First-principles data

At the HSE12 level, As3 In4 N1 (P2_1, monoclinic) shows a calculated highest occupied to lowest unoccupied eigenvalue gap of 0.040 eV.